r²SCAN run on Sr₂ZnSi₂O₇ in #113 finished: mean atomic volume = 13.8 Å^3/atom
r²SCAN run on PaB12 in Fm-3m finished: rms Fermi velocity = 4.47 10⁵ m/s
r²SCAN run on W₄CrSiB₂ in #140 finished: crystal density = 14.37 g/cm³, energy above the lowest-energy combination of other phases = -33 meV atom⁻¹, atomization energy per atom = 6.88 eV atom⁻¹, DOS(E_F) = 0.49 per eV per atom
HSE06 run on SrGa₄As₄ in #164 finished: net magnetization = 0.00 μB per atom
r2SCAN+rVV10 run on Cs₃PdF₅ in #63 finished: mean atomic volume = 23.5 Å^3/atom
r2SCAN+rVV10 run on β-BiI in C2/m finished: maximum eigenvalue of the hole effective-mass tensor = 10.48 m_e, splitting between the top two valence bands at the VBM = 0.50 eV, minimum energy separation to the next conduction band for states near the CBM = 0.33 eV, closest approach in energy of the top valence band to the next lower band around the VBM = 0.31 eV, average effective mass of the heavier carrier = 0.78 m_e
PBEsol run on MgBeSi in #129 finished: ρ(300 K) for 8 nm × 8 nm wire = 44.0 uOhm cm
r²SCAN run on Rh3H5 in I-4m2 finished: formation energy from the elements = 0.02 eV atom⁻¹
HSE06 run on Li₃ZnSbO₅ in #8 finished: computed minimum direct band gap = 4.63 eV
a learned potential, quasi-harmonic to first order, on a structure that the potential relaxed and DFT didn't run on Sr₂Pd₃Ag in #194 finished: thermal expansion coefficient along the c axis at 300 K from a machine-learned potential = 15.6 ×10⁻⁶ K⁻¹
r²SCAN run on SrPt₄Ge₄ in #87 finished: net magnetization = 0.00 μB per atom
r2SCAN+rVV10 run on MoO₃ in #26 finished: crystal density = 4.38 g/cm³, energy above the lowest-energy combination of other phases = 25 meV atom⁻¹, atomization energy per atom = 5.71 eV atom⁻¹; vs measured: MoO3 (orthorhombic, Pnma): density 4.69 g/cm³; MoO3 (rhombic, Pnma): cohesive energy 5.5367 eV per atom (0 K)
r²SCAN run on Ba₃Pd₂ in #160 finished: computed bandgap = 0.00 eV
r2SCAN+rVV10 run on Tl₉SbTe₃S₃ in #1 finished: mean atomic volume = 30.6 Å^3/atom
r2SCAN+rVV10 run on LiLa2O2(PO4) in C2 finished: formation energy from the elements = -3.25 eV atom⁻¹
r2SCAN+rVV10 run on CaBiI in #129 finished: formation energy from the elements = -1.21 eV atom⁻¹